Computed values

According to r²SCAN+rVV10, HMgRh in P4/mmm, No. 123 has a charge-current spin polarization Pj (majority spin positive) of 0.0 %, a vF (rms) of 7.83 10⁵ m/s, a smallest principal plasma frequency of 5.06 eV, a ρλ product of 11.3 10⁻¹⁶ Ω m², a product of bulk resistivity and mean free path along the most favourable axis of 7.8 10⁻¹⁶ Ω m² and a ρλ along the worst axis of 14.5 10⁻¹⁶ Ω m².
According to GGA-PBE, Na3TaTe4 in I-43m, No. 217 (compare: mixture) has a PBE-optimized volume of 32.69 Å3/atom and a formation energy ΔEf at the Perdew–Burke–Ernzerhof level of -0.612 eV per atom.
According to r²SCAN, AlCu2Y2 in Cmmm, No. 65 has a crystal density of 5.45 g/cm^3, an energy relative to the most stable decomposition products of 29 meV/atom, an E_coh of 4.28 eV per atom and a density of states at the Fermi energy of 0.57 per eV per atom.
At the r²SCAN level, Ba3NaO6Sb in R-3c, No. 167 shows a magnetization M of 0.00 μ_B/atom.